With r2SCAN, we obtain for the Σ3 (112)[11̄0] symmetric tilt CSL boundary in CsCl-type NiAl with Ni substituted by W (Ni substitutional site, 2.4 Å off the boundary plane, 1 solute/0.80 nm²) (remark: not checked against measurements) an energy change on moving the solute from a substitutional site in bulk NiAl to the segregation site of -0.17 eV.